## CuAu-I ordered In0.5Ga0.5As, substitutional Be on the Ga site, an ordered alloy
HSE06 results
remark: shallow levels aren't counted
only stable charge: -1 e